DFT results

Ni$_3$GeV$_4$O$_{16}$ [P$\bar{1}$, No. 2] was studied in r2SCAN+U (remark: the magnetic order is undecided), where its site magnetic moment (max.) equals 1.68 μB, its net magnetization equals 0.17 T and its lowest energy among non-FM spin configurations, referenced to FM equals -1 meV per magnetic atom.